formula & system & method & remark & enthalpy at 298 K with respect to the infinitely separated reactants [kJ mol⁻¹] \\
\hline
reactant complex of the gas-phase oxidative addition Rh(EtCp)(CO) + HI → RhH(EtCp)I(CO) & singlet & PW6B95-D3(BJ)//ωB97X-D3(BJ) & not checked against measurements & -93.4 \\
encounter complex for gas-phase conversion of Sn(CH$_3$)Cl and Al(CH$_3$)$_3$ into Sn(CH$_3$)$_2$ and Al(CH$_3$)$_2$Cl by ligand exchange & singlet & ωB97M-V//ωB97X-D3(BJ) & not checked against measurements & -35.5 \\
exit-channel complex of the gas-phase protolysis Ta(N(CH$_3$)$_2$)5 + H$_2$O$_2$ ⟶ Ta(N(CH$_3$)$_2$)4(OOH) + HN(CH$_3$)$_2$ & singlet & r2SCAN-D4//ωB97X-D3(BJ) & not checked against measurements & -115.8 \\
product complex of the gas-phase protolysis Ni(EtCp)2 + HI → Ni(EtCp)I + EtCpH & triplet; EtCpH: 1-ethylcyclopentadiene & PBE0-D3(BJ)//ωB97X-D3(BJ) & not checked against measurements & -61.8 \\
intermediate of the gas-phase ligand exchange Ni(Me-amd)2 + AlH3 → NiH(Me-amd) + AlH2(Me-amd) & singlet, with both the old and the new bonds; Me-amd: N,N'-dimethylacetamidinate & PW6B95-D3(BJ)//ωB97X-D3(BJ) & not checked against measurements; spin-contaminated & -215.2 \\
product complex of the gas-phase abstraction Sc(acac)3 + OH → Sc(CH3C(O)CHC(CH2)O)(acac)2 + H2O & doublet; acac: acetylacetonate & PW6B95-D3(BJ)//ωB97X-D3(BJ) & not checked against measurements & -128.1 \\
IrCl3·CH3CH(CH3)OH adduct preceding gas-phase protolysis to Ir(CH3CH(CH3)O)Cl2 and HCl & S = 1 & PBE0-D3(BJ)//ωB97X-D3(BJ) & not checked against measurements; strong spin-orbit coupling is left out & -130.7 \\
reactant complex of the gas-phase oxidative addition Ru(cod)(CO)2 + H2O → RuH(cod)(OH)(CO)2 & singlet; cod: 1,5-cyclooctadiene & PW6B95-D3(BJ)//ωB97X-D3(BJ) & not checked against measurements & -20.2 \\